single Pt dopant replacing a host atom 2.2 Å under the Rh(111) surface | rev-vdW-DF2 | signed vertical distance of Pt above the clean slab's top atoms: -2.15 Å | distance of Pt from the ideal lattice position: 0.00 Å | shortest Pt–Rh distance: 2.69 Å | partial charge on Pt from Bader analysis: -0.22 e | largest host-lattice atomic displacement u_max: 0.03 Å
c-elemental silicon, interstitial Si (Si_i), charge -1, spin 1/2, about C2v symmetry, nucleus: Si with 4 Si at 2.35 to 2.36 Å, 6.72 Å from the atom with the most spin, mean of 4 alike | r2SCAN on HSE06 geometries (remark: probably depends on the cell's size; sensitive to the k-mesh) | Voronoi spin population of the atom: 0.005 electrons
Mg2Rh in I4/mmm | PBEsol (remark: not checked against measurements) | specific Sharvin conductance, (001) plane: 0.642 ×10¹⁵ S/m² | specific Sharvin conductance, (100) plane: 0.570 ×10¹⁵ S/m² | specific Sharvin conductance, (110) plane: 0.504 ×10¹⁵ S/m² | specific Sharvin conductance, (101) plane: 0.561 ×10¹⁵ S/m² | specific Sharvin conductance, (111) plane: 0.524 ×10¹⁵ S/m² | ballistic conductance per area, mean over all planes: 0.576 ×10¹⁵ S/m²
rearranged form of amorphous SiO2 with F, one impact of a neutral 5 eV F atom, incident along the normal, aimed at a point 0.1 Å from the highest Si atom, on a line that passes 0.89 Å from F 0.8 Å above the top and 0.10 Å from Si 0.4 Å below the top, slab at 0 K | r2SCAN molecular dynamics (remark: one trajectory, not a mean; a learned potential made the glass) | max. recoil energy (target F atoms): 2.56 eV
two-quintuple-layer α-In2Se3 slab with stacking sequence AbBcA-BaCcB and both tetrahedral sides turned away from the van der Waals gap, at 2 GPa vertical pressure, sites listed from the bottom up, capitals for anions | rev-vdW-DF2 (remark: not checked against measurements; a layer's own planes slip at some shifts, so it may keep its form only by symmetry) | computed E_gap: 0.32 eV
CHNH2 adsorbate on a Si/Ti-terminated (131) slab of C54-type TiSi2 (bulk axes a < b < c) | r2SCAN+rVV10//rev-vdW-DF2 (remark: the same calculation in rev-vdW-DF2 missed its lab check) | formation energy taking CH4(g), NH3(g) and H2(g) as reference states: 0.46 eV
amorphous InGaZnO4, Zn atom (bonded to 4 O at 1.93 to 2.03 Å) (the higher in coupling of 2 such), defect-free, quenched sample 8 | r2SCAN with semicore states (remark: such values missed their lab check; a learned potential made the glass) | zinc-67 quadrupolar coupling C_Q: 17.6 MHz
decomposition of adsorbed Ru(PF3)2 to adsorbed Ru(PF3) and adsorbed PF3 on the Ru(0001) surface | harmonic transition-state theory on optB88-vdW//rev-vdW-DF2 (remark: the same calculation in rev-vdW-DF2 missed its lab check on barriers; an earlier saddle may be higher) | log10 k_fwd (s⁻¹) at 200 °C: 8.8 | log10 k_fwd (s⁻¹) at 300 °C: 9.4 | log10 k_fwd (s⁻¹) at 400 °C: 9.9
zinc-blende gallium(III) antimonide in F-43m, interstitial Na atom (Na_i) | HSE06 (remark: a lower state may be missing; this method missed its lab check) | max. stable charge state q: 1 e | lowest value of q among the stable charge states: 0.00 e
Ga-Zn-O in the amorphous phase (Ga:Zn at. ratio 1:1), O atom (bonded to 1 Ga and 3 Zn at 1.84 to 2.21 Å), pristine, quenched model 1 | LAK on r2SCAN geometries (remark: such values missed their lab check; a learned potential made the glass) | electric quadrupole coupling constant C_Q of the O-17 nucleus: -2.00 MHz
OH-terminated m-HfO2(-111) (terminal OH: 2.3 nm⁻², bridging OH: 2.3 nm⁻²), surface Hf atom (bonded to 6 O, and to O of the adsorbate; 1.6 Å below the adsorbate-free surface's top heavy atom; one of 2 alike) beside intact adsorbed Si(nPr)(OMe)3, 0.76 nm⁻² coverage | HSE06 ΔSCF on r2SCAN+rVV10 geometries (remark: its lab check passed, but had no case like this; less sure for a transition metal in a compound) | Hf 4f7/2 chemical shift referenced to the substrate's own Hf 4f7/2 line: 0.10 eV
MeCHO adsorbed on β-Si3N4(0001) with 6.0 F and 6.0 NH per nm², coverage 0.67 per nm², intact | RPBE-D3//r2SCAN+rVV10 (remark: not checked against measurements) | binding energy to the surface (negative if bound): -0.44 eV
gas-phase EI fragmentation TiBr3 + e⁻ → [TiBr2]⁺ + Br + 2e⁻ | r2SCAN-D4//ωB97X-D3(BJ) (remark: not checked against measurements) | Eth (thermochemical, 0 K): 11.82 eV
dissociation of adsorbed TiNBr3 into adsorbed TiNBr2 and Br on the N/Ti-terminated TiN(100) surface | harmonic transition-state theory on RPBE//rev-vdW-DF2 | log10 k_fwd (s⁻¹) at 200 °C: 8.2 | log10 k_fwd (s⁻¹) at 300 °C: 9.0 | log10 k_fwd (s⁻¹) at 400 °C: 9.5 | log10(k_rev/s⁻¹) at 300 °C, per site at unit coverages: 7.6
gas-phase reaction Al(N(CH3)2)2Cp → AlH(N(CH3)2)Cp + CH3NCH2 | transition-state theory on ωB97M(2)//PBE0-D3(BJ) with Lindemann falloff (remark: the same calculation in ωB97M-V missed its lab check on main-group rates) | log10 of the rate constant in s⁻¹ at 300 °C in 100 Pa of N2: -3.4
Ni(iPr-amd)2 adsorbed on Al/Ni-terminated NiAl(110) precovered with 0.6 iPr-amd per nm², 1.64 nm² cell, iPr-amd: N,N'-diisopropylacetamidinate | rev-vdW-DF2 | adsorbate net charge from Bader charge analysis: 0.02 e | adsorption-induced work function change: -0.44 eV | highest harmonic vibrational frequency of the adsorbate: 3056 cm⁻¹